HSE06 gives the (001) surface of RuCo2Ni2 [C2/m] (10.6 Å film) an average DOS within approximately ±0.2 eV of the Fermi level of 0.452 states/eV per atom, a spin polarisation of the electronic states near the Fermi level of -24.34 % and a largest single-site spin moment (m_max) of 2.272 μB.
BEEF-vdW predicts that a (100) film of SrPt2ZnGe (about 9 Å thick (on the ordered crystal's own axes), with Pd for the outermost Pt) (remark: doubtful) has an average DOS within approximately ±0.2 eV of the Fermi level of 0.493 states/eV per atom.
GAM gives a (11-20)-oriented surface of rhombohedral Ni2CoIrSc4 [R-3m] (film 8.9 angstroms in thickness) an average DOS within approximately ±0.2 eV of the Fermi level of 0.671 states/eV per atom.
HSE06 gives the (11-20) surface of Hf2AlN MAX phase [P63/mmc] (7.9 Å film) an average DOS within approximately ±0.2 eV of the Fermi level of 0.396 states/eV per atom.
HSE06 predicts that the (010) surface of TaNbW6 [Imm2] (6.7 Å film) has an average DOS within approximately ±0.2 eV of the Fermi level of 0.699 states/eV per atom.
HISS+SOC predicts that the (11-20) surface of SrZnGa [P63/mmc] (9.1 Å film) (remark: doubtful) has an average DOS within approximately ±0.2 eV of the Fermi level of 0.693 states/eV per atom.
HSE06 predicts that a film with its surfaces parallel to the (11-20) planes of Al3Pt2 (roughly 8 angstroms thick) has an average DOS within approximately ±0.2 eV of the Fermi level of 0.201 states/eV per atom.
PBEsol predicts that the (010) surface of In6Ga2Bi [C2/m] (9.4 Å film) (remark: doubtful) has an average DOS within approximately ±0.2 eV of the Fermi level of 0.463 states/eV per atom.
HSE06 predicts that a (110)-oriented surface of tetragonal Bi4SnSc5 [I4/m] (film 6.6 angstroms in thickness) has an average DOS within approximately ±0.2 eV of the Fermi level of 0.457 states/eV per atom.
HSE06 gives a film with its surfaces parallel to the (110) planes of PdRhScMg (approx. thickness 11 Å, Cd instead of the outermost Mg) an average DOS within approximately ±0.2 eV of the Fermi level of 0.289 states/eV per atom.
HSE06 gives a (010)-oriented surface of monoclinic MnTi4Zr [C2/m] (film 8.9 angstroms in thickness) an average DOS within approximately ±0.2 eV of the Fermi level of 0.699 states/eV per atom.
optB88-vdW predicts that a (010)-oriented surface of orthorhombic Nb3Ag2Se6Te [Amm2] (film 10.2 angstroms in thickness) (remark: doubtful) has an average DOS within approximately ±0.2 eV of the Fermi level of 0.298 states/eV per atom.